DFT results

With PBEsol on r2SCAN+rVV10 geometries, we obtain for a vacuum-separated ZrO2 (110) slab containing 6 cation planes and constructed from the tetragonal structure (space group P42/nmc) (indexed on a 3.6 × 3.6 × 5.2 Å cell, with 1 HF taken up on each face per 26 Å² cell) (remark: not checked against measurements) a polymorph energy of the bulk from which the slab was cut, measured from the monoclinic (P21/c) bulk of 78.7 meV per cation.

With r2SCAN on r2SCAN+rVV10 geometries, we obtain for a vacuum-separated HfO2 (110) slab containing 5 cation planes and constructed from the tetragonal structure (space group P42/nmc) (indexed on a 3.6 × 3.6 × 5.2 Å cell, bare, held to its symmetry) (remark: not checked against measurements) a polymorph energy of the bulk from which the slab was cut, measured from the monoclinic (P21/c) bulk of 147.5 meV per cation.